DFT results

According to B3LYP, ordered Rb0.75K0.25Na0.5Li0.5Te (Fmm2, #42) has a calculated E_g^dir of 3.397 eV.
According to GW (G₀W₀@HSE06), ordered AgCNTe0.75S0.25 (Pm, #6) ((001)-plane biaxial strain: +4.5%, cell clamped out of plane) has a calculated E_g^dir of 3.325 eV and a median energy of optical transitions of 7.190 eV.
At the mBJ level, C4H20B4Cl2N2O6 (P-1, #2) (uniaxial ε_[010] = +2.4%, ε_⊥ = 0) shows a calculated E_g^dir of 6.227 eV.
At the N12-SX level, SrPbNb4O12 (P2/m, #10) (cell parameters taken from BaSrNb4O12) shows a calculated E_g^dir of 4.614 eV.
At the HSE06 level, WS2F2 (Cmcm, #63) shows a calculated E_g^dir of 2.184 eV.
According to PBEsol, orthorhombic CaZrO3 (Pnma, #62) (+2.4% (010) biaxial strain) has a calculated E_g^dir of 3.837 eV.
According to evGW0@r²SCAN, Ba4YSbO8 (Cmmm, #65) has a calculated E_g^dir of 4.949 eV.
At the HSE06 level, Cs3RbOI2 (Immm) (+1% biaxial strain in the (001) plane) shows a calculated E_g^dir of 2.009 eV, an E_strained − E_unstrained of 0.731 meV atom⁻¹ and a mean in-plane normal stress in the tension-positive convention of 0.213 GPa.
According to HSE06, ordered Mg0.6Hg0.4Se (I-4m2, #119) has a calculated E_g^dir of 1.438 eV.
According to HSE06, RbKPb2P2 (P3m1) has a calculated E_g^dir of 0.975 eV and a hole effective mass m_h* harmonically averaged over directions of 0.462 m_0.
At the PBEsol level, AgGaO2 (Pna2_1, #33) (shear strain of +5.4% between the [001] and [010] directions) shows a calculated E_g^dir of 0.321 eV. Measurements on unstrained AgGaO2 (β, cristobalite structure, Pna21) find a band gap of 2.18 eV.
At the GW (G₀W₀@r²SCAN) level, ordered In0.125Ga0.875Te0.375Se0.625 (P3m1, #156) (+1.5% (0001) biaxial strain) shows a calculated E_g^dir of 1.090 eV.
At the r²SCANh level, CaAgBi (P6_3mc, #186) (at 6 GPa) (remark: doubtful) shows a calculated E_g^dir of 0.599 eV.
According to HSE06+D3, C8H6Se2 (P2_1/c, #14) has a calculated E_g^dir of 3.341 eV and a hole effective mass m_h* harmonically averaged over directions of 2.955 m_0.
According to HSE06, Rb2LiAuH6 (I4/mmm) has a calculated E_g^dir of 3.610 eV.
According to LDA, GaSiGe2C3N (Pm, #6) has a calculated E_g^dir of 3.001 eV.